Calculations on orthorhombic Mg2Re4Si5 (space group Ibam) with r²SCAN yield a calculated density of 9.88 g/cm³, a decomposition energy (negative if stable) of 57 meV atom⁻¹, a cohesive energy (E_coh) of 5.43 eV atom⁻¹ and a density of states at the Fermi level of 0.29 per eV per atom.
With r²SCAN, we obtain for orthorhombic Pd6PH2 (space group P2221) a calculated density of 10.02 g/cm³, a decomposition energy (negative if stable) of 26 meV atom⁻¹, a cohesive energy (E_coh) of 3.89 eV atom⁻¹ and a density of states at the Fermi level of 0.33 per eV per atom.
With r2SCAN+rVV10, we obtain for orthorhombic CsZnP (space group Cmce) a calculated density of 4.30 g/cm³, a decomposition energy (negative if stable) of -87 meV atom⁻¹ and a cohesive energy (E_coh) of 2.56 eV atom⁻¹.
Calculations on Heusler YbPd2Pb with r²SCAN yield a calculated density of 12.42 g/cm³, a decomposition energy (negative if stable) of 0 meV atom⁻¹, a cohesive energy (E_coh) of 3.92 eV atom⁻¹ and a density of states at the Fermi level of 1.48 per eV per atom.
With r2SCAN+rVV10, we obtain for rhombohedral LiBaMgInTe3 (space group R3m) a calculated density of 4.66 g/cm³, a decomposition energy (negative if stable) of 76 meV atom⁻¹ and a cohesive energy (E_coh) of 3.40 eV atom⁻¹.
With r²SCAN, we obtain for α'-Sr2SiO4 a calculated density of 4.56 g/cm³, a decomposition energy (negative if stable) of 6 meV atom⁻¹ and a cohesive energy (E_coh) of 6.09 eV atom⁻¹. In experiments on Sr2SiO4 (Pnma), the density is 4.5 g/cm³ (orthorhombic, 298 K).
With r2SCAN+U, we obtain for K3CuO2 (space group P42/mnm) a calculated density of 2.82 g/cm³ and a decomposition energy (negative if stable) of 13 meV atom⁻¹.
With r²SCAN, we obtain for monoclinic Mo8Si15 (space group C2/m) a calculated density of 6.38 g/cm³, a decomposition energy (negative if stable) of 41 meV atom⁻¹, a cohesive energy (E_coh) of 5.43 eV atom⁻¹ and a density of states at the Fermi level of 0.18 per eV per atom.
Calculations on Pb7Bi4Te11Se2 (space group P-3m1) with r2SCAN+rVV10 yield a calculated density of 7.92 g/cm³, a decomposition energy (negative if stable) of 8 meV atom⁻¹ and a cohesive energy (E_coh) of 3.12 eV atom⁻¹.
With r²SCAN, we obtain for cubic Nb7N8 (space group Fm-3m) a calculated density of 7.64 g/cm³, a decomposition energy (negative if stable) of 146 meV atom⁻¹, a cohesive energy (E_coh) of 6.71 eV atom⁻¹ and a density of states at the Fermi level of 0.50 per eV per atom.
With r²SCAN, we obtain for tetragonal YNiBi (space group P42/mmc) a calculated density of 8.74 g/cm³, a cohesive energy (E_coh) of 4.34 eV atom⁻¹ and a density of states at the Fermi level of 0.14 per eV per atom.
With r2SCAN+rVV10, we obtain for cubic YMg3Pd4GeSb3 (space group P-43m) a calculated density of 6.81 g/cm³, a decomposition energy (negative if stable) of 68 meV atom⁻¹, a cohesive energy (E_coh) of 4.03 eV atom⁻¹ and a density of states at the Fermi level of 0.40 per eV per atom.
Calculations on rhombohedral NaNbO3 (space group R3m) with r²SCAN yield a calculated density of 4.37 g/cm³ and a cohesive energy (E_coh) of 5.92 eV atom⁻¹. Experiment gives NaNbO3 (orthorhombic, Pbcm) a density of 4.55 g/cm³.
With r²SCAN, we obtain for cubic BeIr2Se4 (space group Fd-3m) a calculated density of 8.75 g/cm³, a decomposition energy (negative if stable) of 99 meV atom⁻¹ and a cohesive energy (E_coh) of 4.46 eV atom⁻¹.
With r²SCAN, we obtain for Hf2Mn3Ir (space group R-3m) a calculated density of 12.40 g/cm³, a decomposition energy (negative if stable) of -43 meV atom⁻¹, a cohesive energy (E_coh) of 5.41 eV atom⁻¹ and a density of states at the Fermi level of 0.72 per eV per atom.
Calculations on cubic NbW3C3 (space group Pm-3m) with PBEsol yield a calculated density of 14.15 g/cm³, a decomposition energy (negative if stable) of 210 meV atom⁻¹ and a density of states at the Fermi level of 0.42 per eV per atom.
With OFR2, we obtain for cubic FeCo2Be (space group Fm-3m) a calculated density of 7.64 g/cm³ and a density of states at the Fermi level of 0.70 per eV per atom.
Calculations on Pt3Te4 (space group P-3m1) with r2SCAN+rVV10 yield a calculated density of 10.52 g/cm³, a decomposition energy (negative if stable) of 24 meV atom⁻¹, a cohesive energy (E_coh) of 4.44 eV atom⁻¹ and a density of states at the Fermi level of 0.30 per eV per atom.
Calculations on rhombohedral PdPtSe2 (space group R-3m) with HSE06 yield a calculated density of 8.76 g/cm³ and a decomposition energy (negative if stable) of 234 meV atom⁻¹.
Calculations on rhombohedral Ti7MnFe16Si8 (space group R3m) with r²SCAN yield a calculated density of 7.00 g/cm³, a decomposition energy (negative if stable) of 35 meV atom⁻¹, a cohesive energy (E_coh) of 5.08 eV atom⁻¹ and a density of states at the Fermi level of 0.22 per eV per atom.
Calculations on hexagonal KF (space group P63/mmc) with r²SCAN yield a calculated density of 2.57 g/cm³, a decomposition energy (negative if stable) of 15 meV atom⁻¹ and a cohesive energy (E_coh) of 3.78 eV atom⁻¹. Experimentally, KF (Fm-3m) has a density of 2.5 g/cm³ (given as relative density) and a cohesive energy of 731 kJ/mol (heats of formation).
With r²SCAN, we obtain for orthorhombic Be5Si3 (space group Cmcm) a calculated density of 2.09 g/cm³, a decomposition energy (negative if stable) of 312 meV atom⁻¹, a cohesive energy (E_coh) of 3.81 eV atom⁻¹ and a density of states at the Fermi level of 0.18 per eV per atom.
With r2SCAN+rVV10, we obtain for cubic AlSb (space group Pa-3) a calculated density of 4.62 g/cm³, a decomposition energy (negative if stable) of 118 meV atom⁻¹ and a cohesive energy (E_coh) of 3.39 eV atom⁻¹. Experimentally, AlSb (F-43m) has a cohesive energy of 160 kcal/mol. Experimentally, AlSb (cubic, F-43m) has a density of 4.26 g/cm³ (298 K).
Calculations on monoclinic Ag2CdSnO4 (space group C2/m) with r²SCAN yield a calculated density of 7.08 g/cm³, a decomposition energy (negative if stable) of -6 meV atom⁻¹ and a cohesive energy (E_coh) of 3.77 eV atom⁻¹.
Calculations on In2GaO4 (space group Fd-3m) with r²SCAN yield a calculated density of 6.65 g/cm³, a decomposition energy (negative if stable) of 212 meV atom⁻¹, a cohesive energy (E_coh) of 4.35 eV atom⁻¹ and a density of states at the Fermi level of 0.19 per eV per atom.
Calculations on FePdS (space group P21/m) with r²SCAN yield a calculated density of 7.52 g/cm³, a decomposition energy (negative if stable) of 218 meV atom⁻¹, a cohesive energy (E_coh) of 4.09 eV atom⁻¹ and a density of states at the Fermi level of 0.32 per eV per atom.
Calculations on triclinic As2O2S (space group P1) with r2SCAN+rVV10 yield a calculated density of 3.73 g/cm³, a decomposition energy (negative if stable) of 11 meV atom⁻¹ and a cohesive energy (E_coh) of 3.89 eV atom⁻¹.
Calculations on rhombohedral Sc2CBr (space group R-3m) with r²SCAN yield a calculated density of 4.40 g/cm³, a decomposition energy (negative if stable) of 15 meV atom⁻¹, a cohesive energy (E_coh) of 5.43 eV atom⁻¹ and a density of states at the Fermi level of 0.54 per eV per atom.
With r²SCAN, we obtain for monoclinic Cu2ZnS3 (space group Cc) a calculated density of 4.44 g/cm³, a cohesive energy (E_coh) of 3.49 eV atom⁻¹ and a density of states at the Fermi level of 0.654 per eV per atom.
With r2SCAN+rVV10, we obtain for rhombohedral NbOCl (space group R3m) a calculated density of 5.32 g/cm³, a decomposition energy (negative if stable) of 227 meV atom⁻¹ and a cohesive energy (E_coh) of 5.63 eV atom⁻¹.
With r2SCAN+D4, we obtain for tetragonal Pa2Te (space group P4/nmm) a calculated density of 12.61 g/cm³, a decomposition energy (negative if stable) of 233 meV atom⁻¹ and a density of states at the Fermi level of 1.33 per eV per atom.
Calculations on orthorhombic CoSnTa2O8 (space group Immm) with r2SCAN+U yield a calculated density of 7.93 g/cm³ and a decomposition energy (negative if stable) of 31 meV atom⁻¹.